Calculated properties

formula	space group	case	method	result
AcInTe2	P21/m, no. 11	-	r²SCAN	maximum phonon frequency at Γ (simulation cell) 150.9 1/cm
B2BaRh3	P6/mmm, no. 191	(0001) biaxial strain, ε = -2%	r²SCAN	cell volume per atom 14 Å3/atom
LuSc2InN4	P4/mmm	-	PET-MAD-S 1.6 (machine-learned potential)	Voigt–Reuss–Hill shear modulus 142.3 GPa; polycrystalline Young's modulus (Hill) 340.1 GPa; elastic tensor component C11 362.0 GPa; elastic tensor component C12 98.52 GPa; elastic tensor component C13 97.40 GPa; elastic tensor component C33 363.1 GPa
Pd3Ti2	C2/m, no. 12	-	vdW-DF3-opt1	electronic density of states near the Fermi level (within about 0.2 eV) 1.055 states/eV per atom